Simulation summary

Calculations on ordered CdS$_{0.25}$Se$_{0.75}$ [#8] with PET-OMAD-S (machine-learned potential) yield a V/N of 27.3 Å^3/atom.

With AM05, we obtain for the (11$\bar{2}$0) face of ZrWC$_2$ [#187] (7.6 Å film) a workfunction of 2.96 eV.

With PBE+D3(BJ), we obtain for ZrSn$_2$S$_6$ [#12] a calculated minimum direct band gap of 0.798 eV.

Calculations on the (010) face of Pb$_3$Sn$_2$Se$_2$Te$_3$ [#44] (9.4 Å film) with HSE yield an ionisation energy of 4.38 eV.

Calculations on N substituting for O (site 5 of 7) in Cd2Zn5O7 [R3m] (14.3% N) with GGA-PBE (remark: doubtful) yield a total spin magnetic moment of the cell of 0.349 μ_B and a largest atomic spin magnetic moment of 0.153 μ_B.

Calculations on Be2Br3Cl [Cm] with PET-OMAD-S+D3(BJ) (machine-learned potential) yield a G$_{Hill}$ of 7.98 GPa, a Young's modulus E in the Hill approximation of 19.83 GPa, a largest normal-mode wavenumber at the simulation cell's Brillouin-zone center of 635.5 cm^-1, a mixing energy relative to BeBr$_2$ and BeCl$_2$ in the Ibam structure of 1.776 meV/atom and a Poisson's ratio ν$_H$ in the Hill approximation of 0.243.

With GGA-PBEsol, we obtain for the (001) face of Co$_2$Cu$_3$ [#71] (18.9 Å film) a γ$_{surf}$ of 3.25 J/m².

Calculations on the (11$\bar{2}$0) face of ordered Cd$_{0.5}$Mg$_{0.5}$S$_{0.5}$Te$_{0.5}$ [#156] (8.6 Å film) with HSE06@PBE yield an ionisation energy of 6.34 eV.